First-principles data

YAgTeSe [#35]
functional: PBE0
remark: doubtful: it includes the strain energy of another functional's geometry
E<sub>mix</sub> (ref. YAgSe<sub>2</sub> and YAgTe<sub>2</sub>, both P-421m): 12.87 meV atom⁻¹